Simulation summary

6H-Ba3YIr2O9 by DFT (r2SCAN) => bulk modulus 133 GPa
Zr8Co3Pd (C222) by DFT (r2SCAN) => net moment 0.00 μB per atom